Ni5GeAs2 [Immm] by r2SCAN → formation energy per atom -0.23 eV/atom
PtC₁₀N₂H₁₀Cl₄ [C2/m] by r2SCAN+rVV10 → formation energy per atom -0.23 eV/atom
VMoCo6 [P-6m2] by r2SCAN → formation energy per atom 0.05 eV/atom
ZnPd₂Sr₂ [C2/c] by r2SCAN → formation energy per atom -0.61 eV/atom
CrMnLaO₆ [P3̄1c] by r2SCAN+U → formation energy per atom -2.42 eV/atom
Zr2N2Se [Immm] by r2SCAN → formation energy per atom -1.84 eV/atom
gallium(III) sulfide (Ga₂S₃) [C2/m] by r2SCAN+rVV10 → formation energy per atom -0.76 eV/atom; vs experiment: Ga2S3 (Cc): formation enthalpy = -122.8 kcal/mol, or -1.065 eV/atom (298 K)
Ga₄Ir₄Ba₃ [I4̄3m] by r2SCAN → formation energy per atom -0.55 eV/atom
AlZn₄Ca₂Ge₃ [P4̄m2] by r2SCAN → formation energy per atom -0.39 eV/atom
VFe2Pt3 [P4/mmm] by r2SCAN → formation energy per atom -0.44 eV/atom
Pt₃HfMg₂ [P3̄m1] by r2SCAN → formation energy per atom -1.00 eV/atom
thortveitite-type chromium(II) diphosphate by r2SCAN+U → formation energy per atom -2.33 eV/atom
double perovskite TaDyBa₂O₆ [Fm3̄m] by r2SCAN → formation energy per atom -3.48 eV/atom
ScTaFe2 [P4/mmm] by r2SCAN → formation energy per atom -0.02 eV/atom
Ca7Ge3N2 [Cmmm] by r2SCAN → formation energy per atom -0.86 eV/atom
AlFeRu₂ [P4/mmm] by r2SCAN → formation energy per atom -0.38 eV/atom
Sc₆AsO₁₂ [R3̄] by r2SCAN → formation energy per atom -3.26 eV/atom
Sn₆Ir₄Sc [I4̄2m] by r2SCAN → formation energy per atom -0.38 eV/atom
Ga₂Pt₈Ni [C2/m] by r2SCAN → formation energy per atom -0.29 eV/atom
Ca3Pt3Ga [Cmcm] by r2SCAN → formation energy per atom -1.00 eV/atom
Ca₃B₂N₄ [Cmce] by r2SCAN → formation energy per atom -1.36 eV/atom; vs experiment: Ca3B2N4 (phase not stated): formation enthalpy = -1062.1 kJ/mol (298 K, oxide melt solution calorimetry)
CaMnRuGe2 [I-4m2] by r2SCAN → formation energy per atom -0.53 eV/atom
In₅Zr [Cm] by r2SCAN → formation energy per atom -0.13 eV/atom
Mo₃W₂ [I4/mmm] by r2SCAN → formation energy per atom 0.00 eV/atom